Q: What does r2SCAN meta-GGA give for a neutral In vacancy (site 4 of 7) in In7P3As4 (space group R3m) (42-atom cell, from the pure elements)?
A: The defect formation energy is 4.0 eV.

Task: estimate the DFT (PBEsol) result for a neutral Al vacancy (site 1 of 2) in GaAl4Se7 (space group Pmn21) (24-atom cell, from the pure elements).
Answer: defect formation energy 2.9 eV

Task: estimate the PET-OMat-S (machine-learned potential) result for neutral antisite Ag on the In sublattice (10-fold site) in SrAg4In8 (space group C2/m) (26-atom cell, chemical potentials of the pure elements).
Answer: defect formation energy -0.3 eV

Task: estimate the r2SCAN meta-GGA result for a neutral Gd vacancy in GdPd2O4 (space group I41/a) (28-atom cell, from the pure elements).
Answer: defect formation energy 12.6 eV